Simulation summary

CdCrTe2 (Cm) by PBEsol (remark: not the ground state) → mean distance from the Cr site to its 4 nearest neighbours 2.666 Å
NaCrO2 (C2/m) by PBE → mean distance from the Cr site to its 4 nearest neighbours 2.027 Å